A surface Mo atom (bonded to H, O and 10 Mo; 1.2 Å below the adsorbate-free surface's top heavy atom) beside reacted imidazole (split into C3H3N2 (on Mo) and H (on Mo)) on Mo(110)-(2×1) with 0.5 ML of O in threefold hollow sites (surface coverage 0.89 nm⁻²) was studied in r2SCAN on r2SCAN+rVV10 geometries (remark: other products may be lower), where its Bader charge on Mo in the ground state equals 0.46 e and its q_Bader(Mo) with the core hole (hole charge included) equals 0.00 e.